r2SCAN+rVV10 shifted to the HSE06 gap run on LiPb2InBr6 (space group R3) finished: long-wavelength index of refraction = 2.17, electronic part of the relative permittivity (εel) = 4.71, n at 589 nm = 2.30, double refraction at long wavelengths = 0.008, birefringence value (Δn) at λ = 589 nm = 0.002, Abbe value = 11
r2SCAN meta-GGA run on Cu3AsSe4 (space group Pmn21) finished: principal EFG component Vzz at the As site = 0.59 ×10²¹ V/m², As-site field-gradient asymmetry parameter = 0.65, size of the As NMR quadrupolar coupling CQ = 4.44 MHz, highest pure quadrupole resonance frequency of arsenic = 2.37 MHz
r2SCAN+U+rVV10 run on CsCu2PtCl8 (space group R-3) finished: Cu magnetic moment = 0.31 μB, Pt magnetic moment = -0.04 μB
r2SCAN+rVV10 run on ordered Rb2Se0.5S0.5 (space group R-3m) finished: n(Rb 4p) per atom summed over filled states = 6.0, centroid of the occupied Rb 4p PDOS (E_VBM = 0) = -10.71 eV, n(Se 4p) per atom summed over filled states = 5.4, centroid of the occupied Se 4p PDOS (E_VBM = 0) = -0.25 eV, n(S 3p) per atom summed over filled states = 5.4, centroid of the occupied S 3p PDOS (E_VBM = 0) = -0.34 eV
r2SCAN meta-GGA run on Cr2Co9Ni (space group P4/mmm) finished: cell volume per atom = 11 A^3/atom
r2SCAN + SOC run on La(BH4)3 (space group Fm-3c) finished: VB spin splitting = 0.00 meV, valence-band spin-splitting strength αv = 0.00 eV Å, conduction-band spin splitting = 0.00 meV, conduction-band spin-splitting coefficient α = 0.00 eV Å
r2SCAN meta-GGA run on MgPd4In3 (space group I4/mmm) finished: electronic density of states at the Fermi level N(EF) = 0.31 per eV per atom
r2SCAN shifted to the HSE06 gap run on silver vanadium phosphorus oxide (space group C2/m) finished: long-wavelength index of refraction = 2.11, electronic part of the relative permittivity (εel) = 4.46, n at 589 nm = 2.20, double refraction at long wavelengths = 0.196, birefringence value (Δn) at λ = 589 nm = 0.236, Abbe value = 15
r2SCAN meta-GGA run on KRhIO6 (space group P312) finished: n(O 2p) per atom summed over filled states = 4.8, centroid of the occupied O 2p PDOS (E_VBM = 0) = -3.47 eV
r2SCAN meta-GGA run on MnNi5Sb (space group P4/mmm) finished: dNN(Mn–Ni) = 2.50 Å, dNN(Ni–Ni) = 2.50 Å, dNN(Ni–Sb) = 2.56 Å
r2SCAN meta-GGA run on BaH2TeO2F4 (space group Pmn21) finished: ΔE_hull = 38 meV per atom, cohesive energy per atom = 4.09 eV atom⁻¹, density ρ = 4.56 g cm⁻³, formation energy E_f calculated with spin–orbit coupling (SOC) = -2.263 eV atom⁻¹
r2SCAN meta-GGA run on LaPt2GeSb (space group P21/m) finished: n(La 5d) per atom summed over filled states = 2.2, centre of gravity of the occupied La 5d states with respect to the Fermi energy = -2.71 eV, n(La 4f) per atom summed over filled states = 0.2, centre of gravity of the occupied La 4f states with respect to the Fermi energy = -1.94 eV, n(Pt 5d) per atom summed over filled states = 9.0, centre of gravity of the occupied Pt 5d states with respect to the Fermi energy = -3.82 eV
r2SCAN meta-GGA run on LaZnSi2 (space group I41/amd) finished: average Bader volume per La atom = 21.9 Å3, average Bader volume per Zn atom = 16.4 Å3, average Bader volume per Si atom = 20.7 Å3
r2SCAN meta-GGA run on Na3BO3 (space group P21/c) finished: VB1–VB2 splitting = 0.00 eV
r2SCAN meta-GGA run on ScNiZn (space group Cmcm) finished: imaginary dielectric function ε2 (interband only) at 3 eV = 13, imaginary dielectric function ε2 (interband only) at 5 eV = 7.9
r2SCAN+rVV10 run on La4RhPTe2 (space group P2/m) finished: imaginary dielectric function ε2 (interband only) at 0.5 eV = 27, imaginary dielectric function ε2 (interband only) at 0.75 eV = 10, imaginary dielectric function ε2 (interband only) at 1 eV = 4.6, imaginary dielectric function ε2 (interband only) at 1.25 eV = 3.1, imaginary dielectric function ε2 (interband only) at 1.5 eV = 2.7, imaginary dielectric function ε2 (interband only) at 2 eV = 8.0
r2SCAN meta-GGA run on Ba2Rh2Sn (space group C2/c) finished: imaginary dielectric function ε2 (interband only) at 0.5 eV = 26, imaginary dielectric function ε2 (interband only) at 0.75 eV = 23, imaginary dielectric function ε2 (interband only) at 1 eV = 26, imaginary dielectric function ε2 (interband only) at 1.25 eV = 24, imaginary dielectric function ε2 (interband only) at 1.5 eV = 23, imaginary dielectric function ε2 (interband only) at 2 eV = 18
r2SCAN meta-GGA run on Ti2TaPtN (space group P4/mmm) finished: small-sphere absorption in water over the 400–700 nm range = 16 μm²/μm³, small-sphere absorption in water over the 700–1350 nm range = 4.9 μm²/μm³
r2SCAN meta-GGA run on Y3Ag4Al2 (space group C2/m) finished: unscreened Drude ħω_p = 3.81 eV, smallest eigenvalue of the unscreened plasma frequency tensor = 3.25 eV, lowest plasmon frequency = 12.07 eV, plasmonic figure of merit −ε′/ε″ at 633 nm = 0.79, percentage of solar radiation absorbed by an opaque slab = 37 %, luminous transmittance T_lum for a 10 nm thin film = 44 %
r2SCAN meta-GGA run on Ca2RhPtSn4 (space group Amm2) finished: real part of the dielectric constant at a wavelength of 633 nm = 2.1, imaginary part of the dielectric constant at a wavelength of 633 nm = 16
r2SCAN meta-GGA run on Rb2ScNp3O12 (space group R-3m) finished: spin polarization ratio at the Fermi level = 99 %
r2SCAN meta-GGA run on BaFe2Al9 (space group P6/mmm) finished: formation energy from the elements = -0.3 eV atom⁻¹
r2SCAN+rVV10 run on PbSnGeCl6 (space group P42nm) finished: n(Ge 4s) per atom summed over filled states = 1.9, centroid of the occupied Ge 4s PDOS (E_VBM = 0) = -6.27 eV, n(Ge 4p) per atom summed over filled states = 1.5, n(Cl 3p) per atom summed over filled states = 5.4, centroid of the occupied Cl 3p PDOS (E_VBM = 0) = -3.00 eV
r2SCAN meta-GGA run on Y2Pd9Pt (space group P4/mmm) finished: formation energy from the elements = -0.6 eV atom⁻¹